DFT results

| crystal | case | method | remark | result |
|---|---|---|---|---|
| BH3 adsorbed at the bare (-111) face of monoclinic HfO2 | molecularly adsorbed at 0.76 per nm² | HSE06-D3//r2SCAN+rVV10 | not checked against measurements | adsorption energy (against half a free B2H6 molecule) -1.39 eV |
| reaction SiH3(CH=CH2)(g) + e⁻ → SiH3(g) + C2H3⁻(g) | - | r2SCAN-D4//ωB97X-D3(BJ) | not checked against measurements | thermochemical threshold energy at 0 K 3.29 eV |